Calculated properties

Tl2DyInI6 in R3 was studied in r2SCAN+rVV10, where its heat of formation equals -1.0 eV/atom.
Within r²SCAN, BaPd2Zn3 in Cmcm is found to have a density of states at the Fermi level of 0.50 per eV per atom.
tetragonal spinel ZnMn2O4 was studied in r2SCAN+U, where its distance to the convex hull equals 0.0 meV/atom and its density equals 5.24 g/cm^3. Measurements on ZnMn2O4 (I41/amd) find a density of 5.2 g/cm³ (hetaerolite).
Ru5ZnSi4 in P4/mmm was studied in r²SCAN, where its heat of formation equals -0.6 eV/atom.
Within r²SCAN, scheelite-type YAsO4 is found to have an energy spacing of the two uppermost valence bands of 0.00 eV.
Within r2SCAN+rVV10, Au1 Cs3 O2 in P21/c is found to have a Cs 5p orbital occupancy per atom of 5.9, an occupied Cs 5p band center relative to the valence band maximum of -8.74 eV, an Au 5d orbital occupancy per atom of 9.4, an occupied Au 5d band center relative to the valence band maximum of -3.36 eV, an O 2p orbital occupancy per atom of 5.3 and an occupied O 2p band center relative to the valence band maximum of -1.73 eV.
Within r²SCAN, Al9 Er1 Ni3 in R32 is found to have a V_zz at the Ni nucleus of 0.80 ×10²¹ V/m², a (V_xx − V_yy)/V_zz at the Ni site of 0.38, a size of the Ni NMR quadrupolar coupling C_Q of 3.12 MHz and a highest nuclear quadrupole resonance frequency of nickel of 1.60 MHz.
Within HSE06, As2 Ba1 Sr2 in P-3m1 is found to have a calculated band gap of 2.0 eV.
Within r²SCAN, Al2 Au3 Zr2 in C2/m is found to have a 4d-projected local density of states at the Fermi level per eV per zirconium atom of 0.82, a 5d-projected local density of states at the Fermi level per eV per gold atom of 0.074 and a 3p-projected local density of states at the Fermi level per eV per aluminum atom of 0.20.
C2 Lu2 Re1 in Pnma was studied in r²SCAN, where its unscreened Drude plasma frequency ħω_p equals 2.85 eV, its lowest bare plasma energy over all polarisations equals 2.48 eV, its lowest plasmon energy equals 17.89 eV, its solar absorptance α_s (opaque) equals 54 %, its light transmittance τ_v of a 10 nm layer equals 30 % and its hyperbolic spectral bandwidth Δ(ħω) equals 0.00 eV.
Within r2SCAN+rVV10, C6H3KN8O9 in P-1 is found to have a ⟨V_Bader⟩(K) of 19.6 Å3, a ⟨V_Bader⟩(C) of 7.9 Å3, a ⟨V_Bader⟩(O) of 15.8 Å3, a ⟨V_Bader⟩(N) of 9.9 Å3 and a ⟨V_Bader⟩(H) of 2.2 Å3.
Within r2SCAN+rVV10, Cs2 S1 Se1 Si1 Te1 in C2/m is found to have a Si–S nearest-neighbor distance of 2.21 Å, a Si–Se nearest-neighbor distance of 2.22 Å, a Si–Te nearest-neighbor distance of 2.46 Å and a Cs–Se nearest-neighbor distance of 3.54 Å.
Ag3RuO4 in P4122 was studied in r²SCAN, where its energy separation to the next valence band of the same spin equals 0.00 eV.
Hf1 S5 Tb2 in Pnma was studied in r²SCAN (remark: 4f levels left out), where its calculated band gap equals 1.5 eV.
Ir2 Mg1 Nb1 in I4/mmm was studied in r²SCAN, where its heat of formation equals -0.6 eV/atom.
Within r²SCAN, Au6 Cu5 Pd1 in Cmmm is found to have a volume-normalized absorption cross section of a small nanosphere in water (400–700 nm) of 26 μm²/μm³ and a volume-normalized absorption cross section of a small nanosphere in water (700–1350 nm) of 3.3 μm²/μm³.
Within r²SCAN, Mn1 Rh1 Se4 V1 in P1 is found to have an elastic stiffness constant C11 of 128 GPa, an elastic stiffness constant C12 of 44.3 GPa, an elastic stiffness constant C13 of 40.2 GPa, an elastic stiffness constant C22 of 126 GPa, an elastic stiffness constant C23 of 41.7 GPa and an elastic stiffness constant C33 of 82.1 GPa.
C10H12La2O16 in P21/c was studied in r2SCAN+rVV10, where its ⟨V_Bader⟩(La) equals 17.5 Å3, its ⟨V_Bader⟩(H) equals 4.5 Å3, its ⟨V_Bader⟩(C) equals 5.9 Å3 and its ⟨V_Bader⟩(O) equals 15.0 Å3.
B2 K3 Na1 O6 in P-3m1 was studied in HSE06, where its maximum absolute local magnetic moment on O (atomic-sphere integration) equals 0.23 μ_B.
YMnGe3 in P63/mmc was studied in r²SCAN, where its V_zz at the Y nucleus equals 0.69 ×10²¹ V/m², its (V_xx − V_yy)/V_zz at the Y site equals 0.00, its V_zz at the Mn nucleus equals -2.70 ×10²¹ V/m², its (V_xx − V_yy)/V_zz at the Mn site equals 0.00, its size of the Mn NMR quadrupolar coupling C_Q equals 21.5 MHz and its highest nuclear quadrupole resonance frequency of manganese equals 6.46 MHz.
Within r2SCAN shifted to the HSE06 gap, Ca3 Mo1 N4 in Pnma is found to have a RI (long-wavelength limit) of 2.46, an electronic contribution to the dielectric constant of 6.06, a real refractive index (589 nm) of 2.60, an optical anisotropy Δn in the long-wavelength limit of 0.041, a 589 nm birefringence of 0.053 and a ν_d of 13.
Within r²SCAN, Co1 Ge4 Pd1 Y2 in Amm2 is found to have a size of the Pd NMR quadrupolar coupling C_Q of 45.9 MHz and a highest nuclear quadrupole resonance frequency of palladium of 13.8 MHz.
MgZr4S8 in C2/m was studied in r²SCAN, where its imaginary part of the interband dielectric function at 3 eV equals 6.2 and its imaginary part of the interband dielectric function at 5 eV equals 4.6.
Cr1 Li3 Mn2 O6 in C2/m was studied in r2SCAN+U, where its hole mass along the b-axis equals 0.81 m_e and its a-axis hole mass m_h,a equals 6.4 m_e.